At the r2SCAN level, Sr3Al3Ge2 (Cmcm) shows an interband ε2 (3 eV) of 14 and an interband ε2 (5 eV) of 5.5.

According to r2SCAN+rVV10, TlSrYCl6 (P-31c) has an electrons per atom (filled shells, Tl 6s) of 2.0, a band centre from the valence band top (filled shells, Tl 6s) of -2.74 eV, an electrons per atom (filled shells, Tl 6p) of 0.7, an electrons per atom (filled shells, Y 4d) of 1.6, an electrons per atom (filled shells, Cl 3p) of 5.6 and a band centre from the valence band top (filled shells, Cl 3p) of -1.87 eV.

At the r2SCAN level, CaCo₂Ga₃ (Cmcm) shows a mean Bader basin volume (Ca) of 14.5 Å³, a mean Bader basin volume (Co) of 14.9 Å³ and a mean Bader basin volume (Ga) of 18.0 Å³.

At the r2SCAN level, DyGe₂Rh (Immm) shows a states at the Fermi level of 0.25 per eV per atom.

According to r2SCAN, Sc3Pd12Bi (P4/mmm) has a states at the Fermi level per eV per atom of its element (Sc 3d) of 0.28, a states at the Fermi level per eV per atom of its element (Pd 4d) of 0.28, a states at the Fermi level per eV per atom of its element (Bi 6s) of 0.018 and a states at the Fermi level per eV per atom of its element (Bi 6p) of 0.38.

According to r2SCAN, Ga₄IrPdY₂ (Amm2) has a volume of 18.2 Å³ per atom.

At the r2SCAN+rVV10 level, Br₅Cl₂Cs₃Ge₂ (I4/mmm) shows a formation energy of -1.45 eV per atom.

At the r2SCAN level, BaAg4Si2 (Cmmm) shows a volume of 20.5 Å³ per atom.